First-principles data

DFT (r2SCAN) predicts that Cl3I3Rb2Te (R3m, no. 160) has a hole mass (harmonic mean over directions) of 1.491 m_e.